Computed values

According to HSEsol, TeSe(010) surface in No. 19 (13.1-Å-thick slab) (remark: doubtful: this k-mesh is coarse for a metal) has a vacuum work function of 5.2 eV.